Calculated properties

Task: estimate the r2SCAN + SOC result for electrons in the conduction band of rhombohedral AgBiSe2 (space group R-3m, rhombohedral) (remark: The undoped crystal's own electrons and holes change the coefficient by 10 μV/K or more up to 10¹⁸ per cm³ at 300 K, up to 10¹⁹ at 600 K and up to 10²⁰ at 900 K, and the second set's often at heavier doping and lower temperature too. Those values, of which some even have their sign reversed, hang on the gap, and on giving electrons and holes the same relaxation time. r2SCAN usually makes a gap too narrow. HSE06 gives these bands a gap of 0.38 eV).
Answer: S (300 K, doping 1e+18 cm⁻³) -337 μV/K, S (300 K, doping 1e+19 cm⁻³) -207 μV/K, S (300 K, doping 1e+20 cm⁻³) -79 μV/K and S (300 K, doping 1e+21 cm⁻³) -36 μV/K

Q: What does r2SCAN + SOC give for electrons in Sr4Hf3TiO12 (space group P-1)?
A: The S (300 K, doping 1e+18 cm⁻³) is -547 μV/K, the S (300 K, doping 1e+19 cm⁻³) is -349 μV/K, the S (300 K, doping 1e+20 cm⁻³) is -153 μV/K and the S (300 K, doping 1e+21 cm⁻³) is -22 μV/K.

Q: What does r2SCAN + SOC give for electrons in the conduction band of tetragonal Ta4Ir5Sb5 (space group I-4, tetragonal) (remark: The undoped crystal's own electrons and holes change the coefficient by 10 μV/K or more up to 10¹⁸ per cm³ at 900 K, and the second set's often at heavier doping and lower temperature too. Those values hang on the gap, and on giving electrons and holes the same relaxation time. HSE06 gives these bands a gap of 1.53 eV)?
A: The S (300 K, doping 1e+18 cm⁻³) is -507 μV/K, the S (300 K, doping 1e+19 cm⁻³) is -312 μV/K, the S (300 K, doping 1e+20 cm⁻³) is -141 μV/K and the S (300 K, doping 1e+21 cm⁻³) is -30 μV/K.

Q: What does HSE06 + SOC give for holes in trigonal CaTiTeO6 (space group P-31c, trigonal) (remark: The holes are so heavy that they may hop rather than move in bands, which the calculation assumes)?
A: The S (300 K, doping 1e+18 cm⁻³) is 810 μV/K, the S (300 K, doping 1e+19 cm⁻³) is 612 μV/K, the S (300 K, doping 1e+20 cm⁻³) is 414 μV/K and the S (300 K, doping 1e+21 cm⁻³) is 216 μV/K.

Q: What does r2SCAN + SOC give for holes in monoclinic BiSb3Te3S3 (space group Cm, monoclinic) (remark: The undoped crystal's own electrons and holes change the coefficient by 10 μV/K or more up to 10¹⁸ per cm³ at 300 K, up to 10¹⁹ at 600 K and up to 10¹⁹ at 900 K, and the second set's often at heavier doping and lower temperature too. Those values, of which some even have their sign reversed, hang on the gap, and on giving electrons and holes the same relaxation time. r2SCAN usually makes a gap too narrow. HSE06 gives these bands a gap of 0.27 eV)?
A: The S (300 K, doping 1e+18 cm⁻³) is 225 μV/K, the S (300 K, doping 1e+19 cm⁻³) is 106 μV/K, the S (300 K, doping 1e+20 cm⁻³) is 67 μV/K and the S (300 K, doping 1e+21 cm⁻³) is 35 μV/K.

Q: What does r2SCAN + SOC give for electrons in the conduction band of orthorhombic SbSeI (space group Pnma, orthorhombic)?
A: The S (300 K, doping 1e+18 cm⁻³) is -506 μV/K, the S (300 K, doping 1e+19 cm⁻³) is -310 μV/K, the S (300 K, doping 1e+20 cm⁻³) is -132 μV/K and the S (300 K, doping 1e+21 cm⁻³) is -19 μV/K.

Q: What does HSE06 + SOC give for holes in monoclinic Hf2TiNi2Pd2As4 (space group Pm, monoclinic)?
A: The S (300 K, doping 1e+18 cm⁻³) is 0 μV/K, the S (300 K, doping 1e+19 cm⁻³) is 1 μV/K, the S (300 K, doping 1e+20 cm⁻³) is 11 μV/K and the S (300 K, doping 1e+21 cm⁻³) is 29 μV/K.

Task: estimate the HSE06 + SOC result for electrons in the conduction band of monazite-type CaSO4.
Answer: S (300 K, doping 1e+18 cm⁻³) -403 μV/K, S (300 K, doping 1e+19 cm⁻³) -213 μV/K and S (300 K, doping 1e+20 cm⁻³) -68 μV/K